Computed values

crystal  case  method  remark  result
adsorbed Ta(NH₂)I₅ species on the N-terminated (101̄1) facet of ε-phase TaN  -  rev-vdW-DF2  this method missed its lab check; some starts fell apart, so it may be short-lived  formation energy w.r.t. Ta(s) + HI(g) + NH₃(g) + H₂(g) -7.90 eV
amorphous In-Zn oxide (In:Zn = 1:3)  O atom (neighbours Zn at 1.95 Å (which has 5 O), Zn at 1.96 Å (4 O), Zn at 1.97 Å (5 O), Zn at 1.97 Å (4 O)), defect-free, quenched sample 2, 1 eV broadening, energy scale calibrated to ZnO's measured peak  r2SCAN with half a core hole  not checked against measurements; a learned potential made the glass  O K-edge absorption cross section at the 1st of 2 peaks 1.15 Mb; absolute height of the 2nd of 2 peaks in the oxygen K-edge absorption spectrum 0.56 Mb